Calculations on CsRb2TcO4 (space group I-4) with HSE06 hybrid DFT (remark: doubtful: two programs disagree under PBEsol) yield a Tc-site bond length averaged over the 4 nearest neighbours of 1.796 Å.